Simulation summary

Compound & Space group & Functional & Remark & Formation energy [eV/atom] \\
\hline
Ta$_{2}$Nb$_{3}$VC$_{6}$ & P3m1, #156 & r2SCAN meta-GGA & - & -0.7 \\
Zr4MgSiC2 & P-6m2 & r2SCAN meta-GGA & - & -0.7 \\
W$_{2}$Si$_{3}$C$_{5}$ & R3m, #160 & DFT (PBEsol) & - & 0.1 \\
BaSrAgZn & R3m, #160 & SevenNet-l3i5 (machine-learned potential) & - & -0.3 \\
YAl$_{3}$N$_{4}$ & I-42m, #121 & r²SCAN+rVV10 & - & -1.5 \\
Ca$_{2}$O$_{2}$Cl$_{3}$ & C2/m, #12 & r2SCAN meta-GGA & - & -2.1 \\
Zr$_{2}$N & R-3m, #166 & RPA@r²SCAN & doubtful: it includes the strain energy of another functional's geometry & -1.2 \\
GaBF4 & I-42m & HSE06 hybrid DFT & - & -2.6 \\